Simulation summary

AM05 gives Zn substituting for Al (11-fold site) in Al5PdZr (P4/mmm) (1/20 substitution) a density of states within about 0.4 eV of the Fermi level of 0.376 states/eV per atom.

DFT-HSE06 gives In2Al2As2PSb (Cm) a volume of 26.2 Å³ per atom.

mTASK gives a (001)-oriented surface of RhSbS (P2_13) (d_slab = 9.0 Å) an electron affinity of 4.17 eV.

DFT-r2SCAN gives a (110) surface slab of AgAuSc (thickness ~7 Å, Cu replacing the outermost Ag atoms) a density of states within about 0.2 eV of the Fermi level of 0.646 states/eV per atom.

PBEsol+D3(BJ) predicts that P substituting for N in Ba2NH (R3m) (1 in 7) (remark: doubtful: it includes the strain energy of another functional's geometry) has a substitution energy of -0.03 eV.

DFT-HSE06 predicts that Pb substituting for Al in CsAlSe2 (Ama2) (1 in 8) has a calculated widest gap near the Fermi level of 2.281 eV, a calculated gap between filled and empty levels of 1.007 eV, a net spin moment of the cell of 1 μB and a largest spin moment on one atom of 0.215 μB.

DFT-PBEsol predicts that a (100)-oriented surface of IrRuLaB2 (I-4m2) (d_slab = 7.8 Å) has a work function of 4.20 eV.

PBEsol+DMFT predicts that a two-dimensional crystal of CrPS3Te has a largest lasting moment of a d shell in the paramagnet of 3.111 μB and a largest instantaneous moment of a d shell of 3.336 μB.

DFT-PBEsol predicts that HgSbP (P3m1) has a density of states within about 0.2 eV of the Fermi level of 0.298 states/eV per atom and a mean Fermi velocity of 9.459 10⁵ m/s.

DFT-HSE06 gives cobalt(II) selenide (R-3m) a calculated band gap of 0.00 eV.

vdW-DF-cx gives a (100) surface slab of MoVTa (film thickness ~8 Å, plane indexed on the ordered lattice, Nb replacing the outermost V atoms) a work function of 4.16 eV.

DFT-HSE06 predicts that ordered Zn0.5Hg0.5Se (Cm) has a hole mass (harmonic mean over directions) of 0.215 m_e and an energy of mixing from ZnSe and HgSe in the P63mc structure of 18.35 meV/atom.

r²SCAN+D3(BJ)-ATM gives Au3In3Sb (R-3) a density of states within about 0.4 eV of the Fermi level of 0.366 states/eV per atom.

DFT-r2SCAN gives Cu substituting for Rh in Bi4Rh4Sr3 (I-42m) (1/12 substitution) a substitution energy of 0.60 eV.

sX-LDA predicts that the (11-20) surface of B2PSb (R3m) (6.9 Å film) has a calculated smallest direct gap of 1.113 eV.

HSE06+D3(BJ) gives ReMoS4 (Cm) (remark: doubtful: it includes the strain energy of another functional's geometry) an energy of formation of -0.79 eV per atom.

optB88-vdW gives a two-dimensional crystal of ordered HfS1.5Se0.5 (Pm) (2-layer stack) a mean electron mass of 0.43 electron masses.

PBEsol+D3 predicts that a (10-11)-oriented surface of Zn2MgN2 (P-3m1) (d_slab = 12.8 Å) has an ionization potential of 3.64 eV.

vdW-DF3-opt1 gives a (110) surface slab of Cu2PdSc2 (film thickness ~12 Å, plane indexed on the ordered lattice, Au replacing the outermost Cu atoms) a density of states within about 0.2 eV of the Fermi level of 0.600 states/eV per atom.

DFT-HSE06 gives Zr2TiHf5O2 (I4/mmm) (remark: doubtful: it includes the strain energy of another functional's geometry) an energy of mixing from Hf3ZrO and Ti3ZrO in the Pm-3m structure of 11.42 meV/atom.

PET-MAD-S 1.6 (machine-learned potential) predicts that Ge substituting for C (site 3 of 3) in Ti8C5 (R-3m) (1/10 substitution) has a substitution energy of 4.21 eV.

PET-OMat-S (machine-learned potential) predicts that Sn substituting for Ga in MoMnGaC (P-3m1) (1 in 8) has a substitution energy of 0.68 eV.

DFT-r2SCAN predicts that a (110)-oriented surface of IrFeTiHf (F-43m) (d_slab = 4.4 Å) (remark: doubtful) has a net moment of 0.19 μB per atom.

DFT-r2SCAN predicts that the (001) surface of CmAs (Fm-3m) (14.5 Å film) has a net moment of 3.50 μB per atom.

DFT-r2SCAN gives HgCd3Se3S (Amm2) a transverse speed of sound in a polycrystal of 1.598 km/s and an elastic Debye temperature of 176.2 K.

DFT-PBEsol gives a (110)-oriented surface of ZnBeS2 (Pmn2_1) (d_slab = 9.7 Å) an electron affinity of 3.67 eV.

DFT (LDA) predicts that Sb substituting for Si (site 3 of 5) in Ni3CoVSi7 (Amm2) (1/14 substitution) (remark: doubtful: it includes the strain energy of another functional's geometry) has a substitution energy of 1.90 eV.

DFT-r2SCAN predicts that a (100)-oriented surface of Mo3W2Nb (Cmmm) (d_slab = 9.0 Å) has a work function of 4.65 eV.

DFT-PBEsol predicts that Pb3Sn2S2Se3 (R3m) has a lowest optical phonon at the zone centre (negative if imaginary) of 34.86 cm⁻¹.

DFT-HSE06 predicts that Co substituting for Cu in CuAg2SiS4 (I-4) (1/4 substitution) (remark: doubtful) has a substitution energy of -2.03 eV.

MACE-MPA-0 (machine-learned potential) predicts that AlCo2Ti2 (P4/mbm) has a bulk modulus of 149 GPa.

DFT-HSE06 predicts that NaLiSn2Br6 (R3) has a calculated widest gap near the Fermi level of 3.591 eV and a calculated gap between filled and empty levels of 3.591 eV.